Calculated properties

At the DFT (r2SCAN) level, CrPt2Ni [I-4m2] shows a magnetic moment of 0.2 μB per atom.